{"compound": "tetragonal TiWO4", "space_group": "P-421m, #113", "method": "PET-OMat-S (machine-learned potential)", "remark": "doubtful: it relaxed to a cell whose proportions differ from the given one's by over 8%", "volume [Å³ per atom]": 11.6}
{"compound": "HfRh3", "space_group": "Pm-3m", "system": "(111) surface, 4.5 Å film", "method": "GGA-PBEsol", "surface energy [J/m²]": 2.42}
{"compound": "wurtzite AlN", "system": "carbon substitutional on nitrogen, 1 in every 24 substituted", "method": "DFT-LDA", "remark": "doubtful: it includes the strain energy of another functional's geometry", "substitution energy [eV]": 5.63}
{"compound": "monoclinic Al2NiCo", "space_group": "P21, #4", "system": "(100) facet, 13.7-Å-thick slab", "method": "WC", "surface energy [J/m²]": 2.15}
{"compound": "alpha-quartz SiO2", "space_group": "P3221", "system": "(0001) surface, 7.3 Å film", "expt.": "SiO2 (amorphous): ionisation energy = 9.4 eV", "method": "GGA-PBEsol", "ionization potential [eV]": 8.49}
{"compound": "monoclinic ordered Hf0.5Ti0.5Si2", "space_group": "P2/c, #13", "system": "(001) facet, 9.1-Å-thick slab", "method": "GGA-PBE", "mean distance to the nearest neighbour [Å]": 2.530, "distance between the film's outermost nuclei [Å]": 7.933, "shortest distance between two atoms [Å]": 2.407}
{"compound": "2H-MoTe2", "space_group": "P63/mmc, #194", "system": "sheet, 2L", "expt.": "MoTe2 (P63/mmc): optical gap = 1.1 eV (monolayer, direct)", "method": "HSE06@PBE", "calculated band gap [eV]": 1.38}
{"compound": "Mg3Ag4In", "space_group": "R-3m", "system": "Li substituting for Ag (14-fold site), 1 in 16", "method": "GGA-PBEsol", "density of states within about 0.4 eV of the Fermi level [states/eV per atom]": 0.263}
{"compound": "IrPtGeSi", "space_group": "Pmc21", "system": "(010) surface, 6.1 Å film", "method": "GGA-PBE", "work function [eV]": 4.84}
{"compound": "Re2Al", "space_group": "I4/mmm", "method": "GGA-PBEsol", "density of states within about 0.4 eV of the Fermi level [states/eV per atom]": 0.429}
{"compound": "cubic ordered InAs0.25P0.75", "space_group": "P-43m, #215", "method": "r²SCAN", "calculated band gap [eV]": 0.60}
{"compound": "W2MoN3", "space_group": "P-6m2", "system": "Ta substituting for W, 1 in 8", "method": "r²SCAN", "density of states within about 0.4 eV of the Fermi level [states/eV per atom]": 0.406}
{"compound": "4H-CdI2", "space_group": "P63mc, #186", "system": "sheet, 2L", "method": "PET-OMat-S+D3(BJ) (machine-learned potential)", "cleavage energy [J/m²]": 0.22}
{"compound": "α-quartz BeF2", "space_group": "P3121", "system": "neutral F vacancy, 27-atom cell, Be-rich", "method": "r²SCAN+rVV10", "defect formation energy [eV]": 2.21}
{"compound": "FeCu", "space_group": "P4/mmm", "method": "GGA-PBEsol", "calculated band gap [eV]": 0.00}
{"compound": "SnO2", "space_group": "P63mc", "expt.": "SnO2 (tetragonal, P42/mnm): band gap = 3.6 eV", "method": "HSE06@PBE", "calculated band gap [eV]": 3.37}